{"formula": "a free film of θ (C2/m) Al2O3", "case": "with water at a chemical potential of -1.0 eV from a free molecule's energy at 0 K, from bulk and surface energies alone", "xc": "r2SCAN+rVV10", "remark": "this method missed its lab check; rough under about 2 nm", "thickness below which it is more stable than the α (corundum, R-3c) phase (at that phase's density) [nm]": 0.97}